First-principles data

When O-covered Cu(110) at a coverage of 5.6 O atoms/nm², starting from the clean surface (0.72 nm² cell) is calculated with r2SCAN+rVV10 (remark: a rebuilt layer, which a real surface needn't reach; this method missed its lab check on level shifts), the work function is 4.75 eV and the work function shift with respect to the unmodified surface is 0.20 eV. When an unsupported (001) film with a thickness of 0.62 nm, made of Ru<sub>2</sub>Si (Pnma) (10 atomic layers, both faces Si-terminated and cut 0.24 Å above the next Ru layer) is calculated with PBEsol on rescaled r2SCAN geometries (remark: this method missed its lab check on elements' work functions), the work function is 4.55 eV.